Calculated properties

ScNiC2 (space group Amm2), on the lattice of LaNiC2; SG4; D(E) averaged from about 0.2 eV below to about 0.2 eV above E_F 0.402 states/eV per atom; mean magnitude of the group velocity on the Fermi surface 3.098 10⁵ m/s
ZrGe2O6 (space group P-31m); RPA@r2SCAN; E_form -2.5 eV atom⁻¹
Ag2Ni2AsP (space group P4mm), on the lattice of Rh2Ni2AsP; r²SCAN; D(E) averaged from about 0.2 eV below to about 0.2 eV above E_F 0.599 states/eV per atom; Drude plasma energy ħω_p averaged over directions 5.992 eV; ω_p (basal plane) 6.233 eV; intraband plasma frequency ω_p (E ∥ c) 5.479 eV; direction-averaged ρλ 7.705 10⁻¹⁶ Ω m²; ρλ perpendicular to the c-axis 7.031 10⁻¹⁶ Ω m²
LiAg4F5 (space group I4/m); HSE06 (remark: doubtful: this method may have relaxed the cell to another structure than the given one); calculated bandgap 1.8 eV